## SiF3CH3* → SiF2CH3* + F* on Ru/Si-terminated RuSi(110) with the CsCl structure
harmonic transition-state theory on RPBE//rev-vdW-DF2 results
log10 of the reverse rate constant in s⁻¹ at 300 °C, per site at unit coverages: 1.2
log10 of the reactive sticking coefficient at 300 °C: -18.4